Computed values

Ni2BaGe (P63/mmc, hexagonal) was studied in DFT (PBEsol), where its calculated band gap E_g equals 0.00 eV.